Calculated properties

optB88-vdW//r2SCAN+rVV10 gives the reaction N-H* + MoCl5 → N-MoCl4* + HCl at a full inhibitor layer of acetic acid (bound by AcOH + NH2* → C2H3O2* + NH3; 4.3 per nm²), less one molecule per cell, on non-crystalline Si3N4 with 4.3 surface NH2 and 4.3 surface NH per square nanometer (1.16 nm² cell) (remark: not checked against measurements; its edge-sharing tetrahedra may be unusually reactive; one patch of a glass that a learned potential made; the slab has a lower form) a reaction energy (from the separated reactants to the separated products) of -0.66 eV.